Simulation summary

| Compound | Symmetry | Case | Functional | Result |
|---|---|---|---|---|
| Ag9Al2Sn | P4/mmm, #123 | neutral interstitial carbon atom, 24-atom cell, from the pure elements | PET-OMAD-S (machine-learned potential) | defect formation enthalpy ΔHf 2.91 eV |
| Co4Cu | I4/mmm | neutral Cu vacancy, 25-atom cell | r2SCAN | mean radial displacement of the defect's first coordination shell (positive outward) -0.032 Å; maximum host-atom displacement 0.042 Å |